First-principles data

We ran DFT (PBEsol) on the band of the Si-N stretch of NH2 bonded to Hf and Si (mixed with the Si-N stretch of NH bonded to Hf and Si; symmetric Si-N stretch of N bonded to Hf and two Si; the higher in wavenumber of 2 such; 2 modes per cell) at the reacting site after the step N-H* + N-HfCl3* → (N)2HfCl2* + HCl (earlier: HfCl4 binds at N-H and loses Cl as HCl) on β-Si3N4(0001) surface terminated with 6.0 NH2 and 6.0 NH per nm² (cell area 1.5 nm²) (remark: another conformer than in r2SCAN+rVV10; the product may have lower forms) and found that its mean bond length ⟨r⟩ of the stretching bonds is 1.759 Å.
When the band of the O-H stretch of weakly hydrogen-bonded OH bonded to Si (2 modes per cell) at the reacting site after the step In-O-H* + HfCl4 → In-O-HfCl3* + HCl (earlier: InMe3 binds at O-H and loses Me as CH4, then H2O replaces the grafted group's Me with OH, releasing CH4 (twice)) on (101) surface of α-cristobalite SiO2 with 4.9 Q³ silanols/nm² (cell area 1.6 nm²) is calculated with DFT (PBEsol) (remark: another conformer than in r2SCAN+rVV10; the product may have lower forms), the mean bond length ⟨r⟩ of the stretching bonds is 0.983 Å.
We ran r²SCAN+rVV10 on the band of the Si-H stretch of SiH bonded to Ge and two Si (one mode per cell) at the reacting site after the step PH3(g) → PH2* + H* (at two bonded surface atoms (bare Ge and bare Ge)) on Si(110) covered with hydrogen except at the reacting site (cell area 1.3 nm²) (remark: the product may have lower forms) and found that its mean bond length ⟨r⟩ of the stretching bonds is 1.495 Å and its Cartesian interatomic force constant along the bond is 15.8 eV/Å².